DFT results

WC gives HoPdBi(1 1 0) (F-43m) (4.7 Å thick film) (remark: doubtful: the run may have ended in a false, metastable or unconverged electronic or spin state) a net moment of 1.34 μB per atom.

r²SCAN+rVV10 predicts that As-site Mo in Cu3As2O8 (P-1) (1 in every 4 substituted) (remark: not the ground state) has a net spin moment of the cell of 5 μB and a largest spin moment on one atom of 0.665 μB.

optB88-vdW predicts that L12 TiIr3 has a density of states within about 0.4 eV of the Fermi level of 0.746 states/eV per atom.

DFT (PBEsol) predicts that YMn2PN (Cmcm) has a density of states within about 0.4 eV of the Fermi level of 0.772 states/eV per atom, a spin polarisation near the Fermi level of -15.11 % and a largest spin moment on one atom of 0.493 μB.

r²SCAN+D3(BJ) gives a free-standing 2D crystal of CdAt2 (R-3m) (1L) a hole mass (harmonic mean over directions) of 0.573 m_e.

DFT (PBEsol) gives LaEu2Al6Ge6 (P-31m) a volume of 21.6 Å³ per atom.

GW (G0W0 from HSE06) gives KFeO2 (I-42d) a calculated widest gap near the Fermi level of 5.369 eV and a calculated gap between filled and empty levels of 5.369 eV.

AM05 predicts that a neutral missing O atom in Lu5Ge3O (P6_3/mcm) (supercell size: 36 atoms, reference: pure elements) (remark: doubtful: it includes the strain energy of another functional's geometry) has a defect formation energy of 5.87 eV.

TASK predicts that the (11-20) surface of WMoGe2 (P-6m2) (11.1 Å film) has a work function of 4.30 eV.

DFT (PBEsol) predicts that a neutral O interstitial in CaCuAs (P-6m2) (24-atom cell, from the pure elements) has a defect formation energy of -2.88 eV.

DFT-LDA predicts that IrO2 (P4_2/mnm) has a density of states within about 0.4 eV of the Fermi level of 0.464 states/eV per atom.

DFT (PBEsol) gives PtBi2Se (R-3m) a lowest optical phonon at the zone centre (negative if imaginary) of 74.38 cm⁻¹.

HSE06 hybrid DFT gives PdAuSnBi (P3m1) (remark: doubtful: it includes the strain energy of another functional's geometry) an energy of formation of -0.31 eV per atom.

PET-MAD-S 1.6 (machine-learned potential) predicts that a neutral missing Mo atom (site 1 of 3) in NbMo3S4Se4 (Pmm2) (supercell size: 24 atoms, reference: pure elements) (remark: doubtful: it includes the strain energy of another functional's geometry) has a defect formation energy of 5.47 eV.

r2SCAN meta-GGA predicts that Cs2KMoCl6 (Fm-3m) (remark: doubtful) has a mean electron mass of 1.99 electron masses.

r²SCAN+SOC gives Mo substituting for V in Nb2V3Al (R-3m) (1 in 12) (remark: doubtful: it includes the strain energy of another functional's geometry) a substitution energy of -0.23 eV.